DFT results

PBEsol gives the (100) face of ordered W0.5Mo0.5N (space group #44) (5.7 Å thin film) a surface energy of 2.1 J/m2. PBEsol gives ordered BaSi0.75Ge0.25O3 (space group #1) a mean distance from Si to its 4 nearest neighbours of 1.642 Å. optB88-vdW predicts that As substituting for Ge in GeSi5 (space group P-1) (1 in 4) has a substitution energy of 0.5 eV. MACE-MPA-0 (machine-learned potential) predicts that Ga4Al2N4SbP (space group Cm) has a formation energy of -0.4 eV/atom. LDA predicts that LaYAl2O6 (space group #123) has a theoretical band gap of 2.9 eV. r2SCAN predicts that the neutral O self-interstitial (O_i) in LaBi2O4Cl (space group #123) (relative to the pure elements, supercell of 32 atoms) has a formation energy of 1.7 eV. rev-vdW-DF2 predicts that a neutral I vacancy defect (VI) (site 2 of 2) in Ge3Br2I4 (space group #164) (simulation box of 36 atoms) has a net spin moment of the cell of 1 μB and a largest spin moment on one atom of 0.132 μB. LDA predicts that a sheet of ScSbSTe2 (space group R3m) (1 layer) (remark: doubtful) has an ionization energy of 4.2 eV.